Calculated properties

| Formula | System | Functional | Remark | Result |
|---|---|---|---|---|
| β-Si3N4 (10-10) facet functionalized with NH2 at 4.5/nm² and NH at 4.5/nm² | surface N atom (bonded to 2 H, and to O of the adsorbate; donating an H bond to N; 0.6 Å above the adsorbate-free surface's top heavy atom) beside reacted O3 (split into H2NO (with NH2 from the slab, with no bond to the surface) and O2 (on Si)), adsorbate coverage of 0.76 per nm² | r²SCAN on r²SCAN+rVV10 geometries | other products may be lower | ground-state partial charge on N from Bader analysis -0.43 e |
| bare (10-10) face of GaN | surface N atom (bonded to 3 Ga, and to C of the adsorbate; level with the adsorbate-free surface's top heavy atom) beside intact adsorbed C2H4, adsorbate coverage of 1.01 per nm² | r²SCAN on r²SCAN+rVV10 geometries | - | ground-state partial charge on N from Bader analysis -1.42 e; final-state Bader charge of N, including the core-hole charge -1.26 e |
| bare (100)-oriented germanium surface with asymmetric dimers in a primitive (2×2) pattern | N atom (bonded to 2 H and N, and to Ge of the surface) of intact adsorbed N2H4, adsorbate coverage of 0.78 per nm² | r²SCAN on r²SCAN+rVV10 geometries | - | ground-state partial charge on N from Bader analysis -0.89 e; final-state Bader charge of N, including the core-hole charge -1.00 e; screening electrons gained by the adsorbate with the core hole (Bader count, which overstates charge transfer) 0.33 |
| 2H-AlN | sulfur–silicon defect pair (S_{N}–Si_{Al}), net charge 0 e | r²SCAN | - | N Bader charge (mean of 3 atoms, 2.1 Å from defect centre) -2.37 e; Al Bader charge (mean of 4 atoms, 2.9 Å from defect centre) 2.38 e; QTAIM charge of a single N atom 3.0 Å away from the defect centre -2.39 e; Al Bader charge (mean of 3 atoms, 3.4 Å from defect centre) 2.40 e; QTAIM charge of a single Al atom 3.5 Å away from the defect centre 2.39 e; N Bader charge (mean of 3 atoms, 4.2 Å from defect centre) -2.39 e |